{"compound": "HfZrVSe6", "system": "sheet, +2% biaxial strain in its plane", "method": "DFT-PBE", "near-Fermi-level density of states (DOS, window half-width ≈ 0.2 eV) [states/eV per atom]": 0.460, "spin polarization near the Fermi level [%]": 15.84, "maximum spin magnetic moment on a single atom [μ_B]": 2.392}
{"compound": "BaCaO6Sn2", "space_group": "P4/mmm", "method": "DFT-PBEsol", "lowest zone-center optical phonon frequency (negative if imaginary) [cm^-1]": -128.7, "direction-averaged optical dielectric constant": 4.556, "directionally averaged long-wavelength refractive index": 2.134, "optical birefringence (extraordinary minus ordinary)": -0.003}
{"compound": "As4Ca4GaLi", "space_group": "Cm", "system": "+1.6% uniaxial deformation along [001]", "method": "PET-OMat-S (machine-learned potential)", "remark": "without LO-TO splitting", "top zone-centre optical mode [cm^-1]": 456}
{"compound": "Ba4FeNiO8", "space_group": "Pc", "system": "+1.5% equibiaxial strain in (001)", "method": "CHGNet 0.3.0 (machine-learned potential)", "elastic strain energy [meV atom⁻¹]": 1.702, "half-trace of the in-plane stress tensor (compression negative) [GPa]": 1.030}
{"compound": "ZnHgSSe", "space_group": "R3m", "method": "DFT-PBEsol", "volume per atom [A^3/atom]": 23.9}
{"compound": "C2HfNb", "space_group": "P4/mmm", "method": "PET-MAD-S 1.6 (machine-learned potential)", "Hill shear modulus [GPa]": 177.0, "aggregate Young's modulus Y (VRH) [GPa]": 430.0, "elastic stiffness coefficient c11 [GPa]": 486.6, "elastic stiffness coefficient c12 [GPa]": 178.3, "elastic stiffness coefficient c13 [GPa]": 86.53, "elastic stiffness coefficient c33 [GPa]": 585.1}
{"compound": "ZrTiV2N4", "space_group": "P2/m", "system": "-2.4% biaxial strain in the (001) plane", "method": "DFT-PBE", "remark": "doubtful", "near-Fermi-level density of states (DOS, window half-width ≈ 0.2 eV) [states/eV per atom]": 0.527, "elastic strain energy [meV atom⁻¹]": 18.17, "half-trace of the in-plane stress tensor (compression negative) [GPa]": -12.54}
{"compound": "Ni2ReZn", "space_group": "Pmmm", "method": "DFT-PBE", "polycrystalline shear wave velocity [km/s]": 2.493, "elastic Debye temperature θD [K]": 357.7}
{"compound": "rock-salt SSr", "space_group": "Fm-3m", "method": "DFT-PBE", "Hill-averaged Poisson ratio": 0.221, "polycrystalline longitudinal elastic wave velocity vl [km/s]": 5.079, "polycrystalline shear wave velocity [km/s]": 3.039, "elastic Debye temperature θD [K]": 329.8}
{"compound": "CuAuClI", "space_group": "Pmm2", "method": "PBE+D3(BJ)", "remark": "doubtful", "c lattice constant [angstrom]": 6.071}
{"compound": "InMo2Te8Zr2", "space_group": "Imm2", "system": "+1% equibiaxial strain in (001)", "method": "DFT-PBE", "distance from Mo to its farthest first-shell neighbor [angstrom]": 3.290, "strain along the (001) plane normal [%]": -0.867}
{"compound": "AlGaIn2Sb4", "space_group": "Pmm2", "method": "MACE-MPA-0 (machine-learned potential)", "formation energy from the elements [eV per atom]": -0.14}